First-principles data

compound	case	theory	remark	std dev of initial-state ΔBE(Zn 1s) over atomic sites [eV]	min. Zn 1s ΔE_B (initial state, vs. mean) [eV]	maximum initial-state Zn 1s binding-energy shift relative to the mean over these atoms [eV]
amorphous In-Zn mixed oxide with a molar In-to-Zn ratio of 2:1	24 Zn atoms, defect-free, quenched sample 3	DFT (r2SCAN)	not checked against measurements; a learned potential made the glass	0.32	-0.47	0.62